Calculated properties

Task: estimate the r2SCAN meta-GGA result for diffusion of the Ti vacancy along the Σ3 (111)[1-10] symmetric tilt grain boundary in rock-salt TiN (remark: not checked against measurements).
Answer: segregation energy referenced to the identical defect in bulk TiN (negative values favor segregation) 0.12 eV